First-principles data

We ran DFT-HSE06 on W on Hf's site next to Y on Hf's site in monoclinic HfO2 [P21/c] (charge 0, spin 1/2, about C1 symmetry, nucleus: Hf with 7 O at 2.04 to 2.23 Å, 3.4 Å from the atom with the most spin) (remark: hardly checked against measurements for such a metal; the isotropic part lacks core polarization) and found that its ¹⁷⁷Hf A-tensor eigenvalue of smallest magnitude is 25.5 MHz, its hafnium-177 hyperfine interaction tensor eigenvalue with the middle absolute value is 26.3 MHz and its ¹⁷⁷Hf principal hyperfine coupling constant (largest in magnitude) is 28.7 MHz.